Tl5MgSr2Li2 (P4/mbm, tetragonal)
functional: r²SCAN
density: 7.88 g/cm^3
E_hull (compound itself excluded from the hull): 54 meV atom⁻¹
crystal binding energy relative to isolated atoms: 2.20 eV/atom
DOS(EF): 0.36 per eV per atom